Calculations on a surface Y atom (bonded to 5 O, and to O of the adsorbate; 1.2 Å below the adsorbate-free surface's top heavy atom) beside the adsorbed product of the step OH* + CF3COOH → O2CCF3* + H2O on hydroxylated bixbyite Y2O3(111), with 3.1 bridging OH per nm² (coverage 0.52 per nm²) with PBEsol ΔSCF on r²SCAN+rVV10 geometries (remark: its lab check passed, but had no case like this; its calibration, in a metal, may not carry over; the product may have lower forms; less sure for a transition metal in a compound) yield a core-level Y 3d5/2 binding energy (from the vacuum level of the adsorbate-free surface, calibrated to one measured line) of 160.47 eV.